Calculated properties

Compound & Space group & Method & Static dielectric constant \\
\hline
TiHfS$_{2}$Se$_{2}$ & C2 & DFT (PBEsol) & 9.8 \\